Calculated properties

Q: What does r2SCAN ΔSCF on HSE06 geometries give for an O atom (bonded to 2 Zr at 2.01 to 2.20 Å and 1 Hf at 2.11 Å; 3.0 Å from the defect's centre; 1.8 Å into the orthorhombic Hf0.5Zr0.5O2 from the interface) at an O vacancy (charge -1; spin moment 1 μB; 0.3 Å into the orthorhombic Hf0.5Zr0.5O2 from the interface) in a stack of orthorhombic Hf0.5Zr0.5O2(100) film on an amorphous SiO2 substrate (remark: atoms' shifts narrowly missed their lab check; one small model of the interface; the alloy is an ordered stand-in; the mean of any spin-split line)?
A: The ΔBE (O 1s, same atom, with defect minus without) is -0.25 eV.

Q: What does LAK ΔSCF on r2SCAN geometries give for an O atom (neighbours Zn at 2.05 Å (which has 4 O), Zn at 2.05 Å (4 O), Zn at 2.13 Å (3 O), In at 2.16 Å (5 O); 1.91 Å from the defect) at an O vacancy (charge 0; the missing O was bonded to 1 In and 3 Zn; nearest metals Zn at 1.4 Å, Zn at 1.8 Å, In at 2.0 Å, Zn at 2.5 Å and Zn at 3.1 Å) in amorphous In-Zn-O with In:Zn = 1:3 (remark: not checked against measurements; a learned potential made the glass; the structure isn't a minimum in HSE06)?
A: The ΔE_B(O 1s) with respect to the pristine-film O average is -0.18 eV.

Q: What does HSE06 ΔSCF on r2SCAN geometries give for an O atom (neighbours Ga at 1.90 Å (which has 4 O), Zn at 2.05 Å (4 O), In at 2.16 Å (5 O), In at 2.30 Å (6 O)) in a-InGaZnO4 (no defects, quench #3) (remark: not checked against measurements; a learned potential made the glass)?
A: The ΔE_B(O 1s) with respect to the pristine-film O average is 0.29 eV.

Task: estimate the PBEsol ΔSCF on r2SCAN geometries result for Li on Ga's site in β-Ga2O3 in C2/m (charge -2, on the Ga site with 6 O at 1.94 to 2.07 Å, atom: O with 2 Ga at 1.79 to 1.87 Å and 1 Li at 2.03 Å, 2.0 Å from the defect) (remark: such values missed their lab check).
Answer: O 1s XPS chemical shift vs. the equivalent site in the defect-free crystal -1.57 eV and O 1s XPS chemical shift vs. the mean of all oxygen sites in the defect-free crystal -1.79 eV

Q: What does LAK ΔSCF on r2SCAN geometries give for an O atom (neighbours Zn at 2.00 Å (which has 4 O), Zn at 2.04 Å (4 O), In at 2.11 Å (5 O), In at 2.29 Å (5 O)) in amorphous In-Zn-O with In:Zn = 1:1 (no defects, quench #4) (remark: not checked against measurements; a learned potential made the glass)?
A: The ΔE_B(O 1s) with respect to the pristine-film O average is 0.41 eV.

Q: What does LAK ΔSCF on r2SCAN geometries give for an O atom (neighbours In at 2.13 Å (which has 5 O), In at 2.16 Å (5 O), Ga at 2.20 Å (5 O), In at 2.33 Å (5 O); 2.44 Å from the defect) at an O vacancy (charge +2; the missing O was bonded to 4 In; nearest metals In at 2.1 Å, In at 2.5 Å, In at 2.6 Å, In at 2.7 Å and Zn at 3.6 Å) in amorphous In-Ga-Zn oxide (In:Ga:Zn = 2:1:1) (remark: not checked against measurements; a learned potential made the glass; without the cell's charged background, about 0.2 eV higher per unit of positive charge)?
A: The ΔE_B(O 1s) with respect to the pristine-film O average is 0.27 eV.

Task: estimate the PBEsol ΔSCF on r2SCAN geometries result for Ge(La) in A-type La2O3 (charge -1, atom: O with 3 La at 2.30 to 2.34 Å, 3.2 Å from the defect) (remark: such values missed their lab check).
Answer: O 1s XPS chemical shift vs. the equivalent site in the defect-free crystal -0.55 eV and O 1s XPS chemical shift vs. the mean of all oxygen sites in the defect-free crystal -0.42 eV

Q: What does PBEsol ΔSCF on HSE06 geometries give for an O atom (bonded to 2 Al at 1.82 to 1.83 Å and 1 Ga at 1.90 Å; 0.9 Å into the amorphous Al2SiO5 from the interface at the Ga face (0001) of GaN) in a stack of Al2SiO5 on GaN(0001) (remark: atoms' shifts narrowly missed their lab check; one small model of the interface)?
A: The O 1s CLS vs. mean BE inside a-Al2SiO5 is -0.45 eV, the initial-state O 1s core-level shift with respect to the average line position inside the a-Al2SiO5 is 0.19 eV and the screening contribution to the O 1s binding energy shift relative to the average in the amorphous Al2SiO5 interior is -0.64 eV.

Q: What does LAK ΔSCF on r2SCAN geometries give for an O atom (neighbours Ga at 1.83 Å (which has 4 O), Ga at 1.86 Å (3 O), Zn at 1.93 Å (4 O); 2.71 Å from the defect) at an O vacancy (charge 0; the missing O was bonded to 3 In and 1 Ga; nearest metals Ga at 1.8 Å, In at 2.0 Å, In at 2.4 Å, In at 2.5 Å and Ga at 3.5 Å) in amorphous In-Ga-Zn oxide (In:Ga:Zn = 2:1:2) (remark: not checked against measurements; a learned potential made the glass)?
A: The ΔE_B(O 1s) with respect to the pristine-film O average is 0.48 eV.

Q: What does HSE06 ΔSCF give for an O atom (bonded to 2 Si at 1.63 to 1.64 Å with an angle of 145°; 4.1 Å from the defect's centre; 0.1 Å into the Si from the interface) at a Si dangling bond (backed by three Si) (charge +1; 1.0 Å into the Si from the interface) in a stack of Si(001)–HfSiO4 interface (remark: atoms' shifts narrowly missed their lab check; one small model of the interface; includes this model's interface dipole)?
A: The O 1s chemical shift from the average binding energy in the bulk-like region of the amorphous HfSiO4 in the absence of the defect is -0.03 eV.

Task: estimate the HSE06 ΔSCF result for an O atom (bonded to 2 Hf at 1.93 to 1.94 Å with an angle of 154°; 5.7 Å from the defect's centre; 4.7 Å into the amorphous HfO2 from the interface) at an O vacancy (charge -1; spin moment 1 μB; 1.7 Å into the amorphous HfO2 from the interface) in a stack of a-HfO2 on a-Al2O3 (remark: atoms' shifts narrowly missed their lab check; one small model of the interface; the mean of any spin-split line; includes a wider rearrangement of the stack).
Answer: O 1s chemical shift from the average binding energy in the bulk-like region of the amorphous HfO2 in the absence of the defect -0.42 eV

Task: estimate the PBEsol ΔSCF on HSE06 geometries result for an O atom (bonded to 2 Hf at 2.04 to 2.05 Å and 1 La at 2.29 Å; bonded to the added La; 2.0 Å into the monoclinic HfO2 from the interface) at an O vacancy with 2 La in place of 2 Hf beside it (charge -1; spin moment 1 μB; 0.9 Å into the monoclinic HfO2 from the interface) in a stack of monoclinic HfO2(001) on amorphous SiO2 (remark: atoms' shifts narrowly missed their lab check; one small model of the interface; the mean of any spin-split line; includes a wider rearrangement of the stack).
Answer: ΔBE (O 1s, same atom, with defect minus without) -0.41 eV

Q: What does HSE06 ΔSCF give for an O atom (bonded to 2 Al at 1.70 to 1.73 Å with an angle of 133°; 1.5 Å from the defect's centre; 4.9 Å into the amorphous Al2O3 from the interface at the Ga face (0001) of Al0.25Ga0.75N) at an O vacancy (charge +1; spin moment 1 μB; 4.8 Å into the amorphous Al2O3 from the interface at the Ga face (0001) of Al0.25Ga0.75N) in a stack of Al2O3/Al0.25Ga0.75N(0001) stack (remark: atoms' shifts narrowly missed their lab check; one small model of the interface; the glass has partly ordered; the mean of any spin-split line; atoms move off their sites)?
A: The ΔBE (O 1s, same atom, with defect minus without) is 0.72 eV.

Task: estimate the r2SCAN ΔSCF result for an O atom (neighbours In at 2.08 Å (which has 5 O), In at 2.09 Å (6 O), In at 2.21 Å (5 O); 3.61 Å from the defect) at an O vacancy (charge 0; the missing O was bonded to 3 In; nearest metals In at 1.9 Å, In at 2.4 Å, In at 3.1 Å, In at 3.7 Å and In at 3.8 Å) in amorphous In2O3 (remark: not checked against measurements; a learned potential made the glass; the structure isn't a minimum in HSE06; it may ionize in a larger cell; includes a lasting rearrangement of the glass).
Answer: ΔE_B(O 1s) with respect to the pristine-film O average -0.34 eV

Q: What does HSE06 ΔSCF give for an O atom (bonded to 1 Si at 1.63 Å, 1 Al at 2.03 Å and 1 Ga at 2.03 Å; bonded to the added Si; 0.9 Å into the amorphous InGaZnO4 from the interface) at Si on Ga's site with added H (charge +2; 2.2 Å into the amorphous InGaZnO4 from the interface) in a stack of a-Al2O3 on a-InGaZnO4 (remark: atoms' shifts narrowly missed their lab check; one small model of the interface; includes a wider rearrangement of the stack)?
A: The O 1s chemical shift from the average binding energy in the bulk-like region of the amorphous InGaZnO4 in the absence of the defect is 1.38 eV.

Task: estimate the HSE06 ΔSCF result for an O atom (bonded to 2 Al at 1.78 to 1.90 Å and 1 In at 2.05 Å; 4.7 Å from the defect's centre; 1.4 Å into the amorphous Al2O3 from the interface) at an O vacancy (charge 0; 4.5 Å into the amorphous Al2O3 from the interface) in a stack of Al2O3 on cation-terminated In0.5Ga0.5As(001) (remark: atoms' shifts narrowly missed their lab check; one small model of the interface; the alloy is an ordered stand-in).
Answer: ΔBE (O 1s, same atom, with defect minus without) -0.04 eV